First-principles data

tetragonal HfTiCu$_3$ (space group P4/nmm), (100) facet, 6.3 Å film by LDA (remark: doubtful: it includes the strain energy of another functional's geometry) => surface energy σ 2.73 J/m2
monoclinic Mg$_2$CdHgSe$_4$ (space group Cm), (010) facet, 10.7 Å film by HSE06 => surface energy σ 0.36 J/m2